Simulation summary

When Rb5CmO4 [Pmmn] is calculated with r²SCAN+rVV10, the electrons per atom (filled shells, O 2p) is 5.1 and the band centre from the valence band top (filled shells, O 2p) is -1.54 eV.

We ran r²SCAN on NbMnCoGa [I4̄m2] and found that its nearest neighbours (Mn–Ga) is 2.61 Å, its nearest neighbours (Nb–Co) is 2.61 Å and its nearest neighbours (Nb–Mn) is 2.61 Å.

When MoFe₂Ni [I4̄m2] is calculated with r²SCAN, the nearest neighbours (Fe–Ni) is 2.55 Å and the nearest neighbours (Mo–Fe) is 2.55 Å.

We ran r²SCAN+rVV10 on C₁₆H₁₂O₅ [P1̄] and found that its nearest neighbours (H–O) is 0.99 Å, its nearest neighbours (C–H) is 1.08 Å, its nearest neighbours (C–O) is 1.23 Å and its nearest neighbours (C–C) is 1.38 Å.

When Ag₃Au₂Ga₃ [Cmcm] is calculated with r²SCAN, the width of hyperbolic range is 0.00 eV and the mean interband ε2 from 800 to 2500 nm is 65.

When Rb₂MnSnBr₆ [Fm3̄m] is calculated with r²SCAN+U+rVV10, the nearest neighbours (Mn–Br) is 2.66 Å, the nearest neighbours (Sn–Br) is 2.89 Å and the nearest neighbours (Rb–Br) is 3.92 Å.

We ran r²SCAN on Ba₂Pt₆GeSi [C2/m] and found that its reflectance (450 nm) is 53 %, its reflectance (550 nm) is 53 %, its reflectance (633 nm) is 53 % and its reflectance (650 nm) is 53 %.

We ran r²SCAN on Pd₅Cu₄Au [P4/mmm] and found that its interband ε2 (0.5 eV) is 29, its interband ε2 (0.75 eV) is 26, its interband ε2 (1 eV) is 27, its interband ε2 (1.25 eV) is 26, its interband ε2 (1.5 eV) is 25 and its interband ε2 (2 eV) is 18.